Computed values

Pd₂GeSi (Pmn2₁), +3% [010] uniaxial strain by DFT (PBE) → cell volume per atom 15.9 Å³ per atom
Ag3PO3 (R3c) by MACE-MPA-0 (machine-learned potential) → cell volume per atom 14.0 Å³ per atom
Al₉Fe₂Ba (P6/mmm), biaxially strained by -1.5% in the (0001) plane by DFT (PBE) → cell volume per atom 17.9 Å³ per atom
GeSi9 (R3m), -3% biaxial strain in the (0001) plane by DFT-LDA → cell volume per atom 19.1 Å³ per atom